r2SCAN run on IrCuB (space group Fdd2) finished: density of states at the Fermi level = 0.16 per eV per atom